Task: estimate the RPBE//rev-vdW-DF2 result for the reaction MoO2(acac)2* → MoO2(CH3C(O)CHC(CH2)O)(acac)* + H* on Mo(321) precovered with 1.2 acac per nm² (1.67 nm² cell, acac: acetylacetonate) (remark: the clean surface was searched harder than the layer; it binds differently on the clean surface).
Answer: energy of the transition state less that on the clean surface, both relative to the gas 1.09 eV